First-principles data

| Compound | Space group | System | Functional | Result |
|---|---|---|---|---|
| Ca2ZnCl6 (calcium zinc chloride) | - | 2D slab | DFT-PBE | electron affinity 3.62 eV |
| ordered Ta0.5Nb0.5Ru3 | P4/mmm | - | DFT-PBEsol | density of states within about 0.2 eV of the Fermi level 1.133 states/eV per atom; shear modulus (Hill average) 147.2 GPa; Young's modulus (Hill average) 380.0 GPa; elastic constant C11 437.7 GPa; elastic constant C12 225.8 GPa; elastic constant C13 239.6 GPa |